Calculated properties

Crystal	Space group	Functional	Result
orthorhombic CuTe$_2$Cl	Pcca	HSE06	computed direct gap E$_g$^dir 1.52 eV
hexagonal LaAuAl	P$\bar{6}$m2	r2SCAN	total magnetic moment per atom 0.00 μB/atom